DFT results

* monoclinic ZrO2 (P21/c), Sc on Zr's site next to Sc on Zr's site, charge -1, spin 1/2, about C1 symmetry, nucleus: Zr with 7 O at 2.05 to 2.24 Å, 2.24 Å from the atom with the most spin: PBEsol on HSE06 geometries (remark: this charge is never the stable one; the isotropic part is numerically unsure by about 3 MHz; the isotropic part lacks core polarization) isotropic ⁹¹Zr HFCC 7.62 MHz